We ran HLE16 on a Cu atom occupying a Sn lattice site (Cu_Sn) in BaCrSn2F8 [P-1] (1/6 substitution) and found that its net spin moment of the cell is 11.09 μB and its largest spin moment on one atom is 3.880 μB.

We ran r²SCAN+D3(BJ) on a nanosheet of TaCoTe2 [P2_1/c] (2 ML) and found that its computed band gap is 0.0 eV.

We ran B3PW91 on Ni substituting for Ge in β-Ge3N4 [P63/m] (16.7% Ni) and found that its computed gap between filled and empty levels is 0.000 eV, its net spin moment of the cell is 2 μB and its largest spin moment on one atom is 0.975 μB.

When the (010) surface of Y3CoTe [P21/m] (9.7 Å film) is calculated with DFT (LDA), the density of states within about 0.2 eV of the Fermi level is 0.935 states/eV per atom.

When Hf4Zr2CO2 [C2/m] is calculated with DFT (r2SCAN), the mean distance from Zr to its 3 nearest neighbours is 2.302 Å and the mean distance from Hf to its 3 nearest neighbours is 2.272 Å.

When an In atom occupying an Ag lattice site (In_Ag) (site 1 of 2) in MnAu12Ag3 [P4/mmm] (1/6 substitution) is calculated with DFT-PBEsol, the density of states within about 0.4 eV of the Fermi level is 0.328 states/eV per atom, the spin polarisation near the Fermi level is -10.51 %, the net spin moment of the cell is 8.937 μB and the largest spin moment on one atom is 4.173 μB.

We ran r²SCAN+rVV10 on NiSn3(0001) [P6_3/m] (7.9 Å thin film) (remark: doubtful: it includes the strain energy of another functional's geometry) and found that its surface energy is 0.8 J/m².

When Cd2SeTe [Cm] is calculated with hybrid DFT (HSE06), the computed widest gap near the Fermi level is 1.159 eV and the computed gap between filled and empty levels is 1.159 eV.

We ran hybrid DFT (HSE06) on Ti3RhPt2(101) [P4/mmm] (10.9 Å thin film) (remark: doubtful: it includes the strain energy of another functional's geometry) and found that its surface energy is 2.1 J/m².

We ran r²SCAN+D3(BJ) on a neutral Ca vacancy (site 2 of 3) in Ca5Mg [P-6m2] (24-atom cell) and found that its density of states within about 0.4 eV of the Fermi level is 1.082 states/eV per atom.

We ran hybrid DFT (HSE06) on a thin film exposing the (101) face of La3Ta2N6 (~12 Å thick, outermost Ta replaced by Sb) and found that its density of states within about 0.2 eV of the Fermi level is 0.323 states/eV per atom.

When Ag2CuPS4 [I-4] is calculated with PET-OMAD-S+D3(BJ) (machine-learned potential), the bulk modulus is 81 GPa.